DFT results

[HSE06+D3] H4 Ru1 Sm1 [Cmcm]: energy of formation = -0.61 eV per atom
[r²SCAN] NaIrGe2As [I4mm]: bulk modulus = 87 GPa
[ensemble Monte Carlo (on r2SCAN's valleys corrected by HSE06)] Ca1 Hg2 S1 Se2 [Cmc2_1]: fall of the electrons' velocity between the field of its maximum and twice that field = 36 %, maximum drift velocity of electrons = 1.12 10⁷ cm/s, field at which electrons reach 90% of their maximum velocity = 42 kV/cm, electron mobility along the field by Monte Carlo = 250 cm²/(V s), field at the electrons' peak velocity = 55 kV/cm, mean energy of electrons at 100 kV/cm = 0.564 eV
[r²SCAN] TiVP [Pnma], (101) surface: work function = 3.84 eV
[HSE06] Dy1 O6 Sb1 Sn1 [P312] (remark: 4f levels left out): calculated band gap = 5.00 eV
[the Bethe-Salpeter equation for an X-ray absorption spectrum (on r2SCAN's bands)] Ge1 O8 Zr3 [I-42m] (remark: at one of O's 2 sites): cross-section at the first peak of the O K edge by the Bethe-Salpeter equation = 1.46 Mb
[r2SCAN+U] Sr2Cu(SeO3)3 [P-1]: bulk modulus = 48 GPa
[r²SCAN] Hf1 N4 Zr2 [Pnma], (100) face: surface energy = 1.44 J/m²
[r²SCAN] Ge1 Hf3 N1 [Cmcm]: resistivity at 300 K of a square wire 8 nm wide in r2SCAN = 28.9 μΩ cm
[r²SCAN] Ca2 Ga7 Zn1 [C2]: volume = 19.4 Å³ per atom
[r²SCAN] Cu1 Na4 O3 [Cc], temperature: 300: share of the heat-carrying phonons' scattering that is by four-phonon collisions at 300 K by the Boltzmann equation in r2SCAN = 26.2 %, free path beyond which half of the heat is carried at 300 K by the Boltzmann equation in r2SCAN = 1.7 nm
[r²SCAN] ScZnAl [Immm]: bulk modulus = 87 GPa
[rev-vdW-DF2] Ge1 Pd1 Te4 [P-3m1]: energy of formation = -0.16 eV per atom
[derived from AMSET without the carriers' screening of phonons (r2SCAN's bands fitted to HSE06's, with spin-orbit coupling), and from the phonons' Boltzmann equation (r2SCAN+rVV10)] Cd1 O3 Zn2 [Cc]: peak figure of merit with holes at 600 K for the lattice scaled from 300 K = 0.159
[r²SCAN] Sn2 Te5 [C2/m], (100) face: surface energy = 0.08 J/m²
[r²SCAN] C1 Ho1 Ru2 Si1 [Cmcm]: density = 9.14 g/cm³, energy above competing phases = -72 meV/atom, states at Fermi level = 0.44 per eV per atom